Calculated properties

Calculations on CsLi2BiBr6 (space group R-3, rhombohedral) with r2SCAN-L yield a mh* (harmonic average over directions) of 2.439 m₀. With DFT-LDA, we obtain for TlIn4I5 (space group C2/m) a calculated largest energy gap near the Fermi level of 1.248 eV and a calculated occupied-unoccupied gap of 1.248 eV. With rev-vdW-DF2, we obtain for a neutral selenium vacancy (V_Se) in ordered In0.5Ga0.5Se0.25Te0.75 (space group P3m1, trigonal) (cell size N_atoms = 32) an average outward breathing displacement of the defect's nearest neighbours of 0.472 Å and a largest displacement magnitude among host-lattice atoms of 0.927 Å. Calculations on ZrSn2Te2Se4 (space group Cm, monoclinic) with rev-vdW-DF2 yield a calculated bandgap of 0.00 eV.